{"compound": "C1 Ge2 Ta1 Zr2", "space_group": "P3m1", "method": "PBEsol", "volume [Å3/atom]": 18.9}
{"compound": "magnesium cadmium zinc oxide (MgCdZn4O6)", "space_group": "P3m1", "method": "CHGNet 0.3.0 (machine-learned potential)", "remark": "without LO-TO splitting", "highest Γ-point phonon frequency [1/cm]": 536}
{"compound": "Co2Pd", "space_group": "P-3m1", "system": "-2% biaxial strain in the (0001) plane", "method": "MACE-MPA-0 (machine-learned potential)", "remark": "without LO-TO splitting", "highest Γ-point phonon frequency [1/cm]": 257}
{"compound": "Ge4SSe3", "space_group": "Pm", "method": "rev-vdW-DF2", "theoretical density [g/cm^3]": 5.061, "average nearest-neighbor distance [Å]": 2.541, "length of lattice vector a [Å]": 4.373, "lattice parameter b [Å]": 3.842, "cell parameter along the c axis [Å]": 10.93, "angle β between the conventional lattice vectors a and c [°]": 90.33}
{"compound": "vanadium niobium nitride (VNb3N4)", "space_group": "R-3m", "system": "under 10 GPa pressure", "method": "PBEsol", "volume [Å3/atom]": 9.7}
{"compound": "Al1 Ga2 N2 Sb1", "space_group": "P3m1", "method": "LAK", "density of states within about 0.2 eV of the Fermi energy [states/eV per atom]": 0.174}
{"compound": "Al5 As2 P1 Sb2", "space_group": "Cm", "system": "uniaxially strained by +2.4% along [001]", "method": "PET-MAD-S 1.6 (machine-learned potential)", "strain energy per atom [meV/atom]": 4.930, "uniaxial stress (+ tensile, − compressive) [GPa]": 2.669}
{"compound": "Ge1 Ni2 Pd2 Si3", "space_group": "Pm", "method": "MACE-MPA-0 (machine-learned potential)", "arithmetic mean of the Voigt and Reuss shear moduli [GPa]": 59.18, "E_Hill [GPa]": 156.4}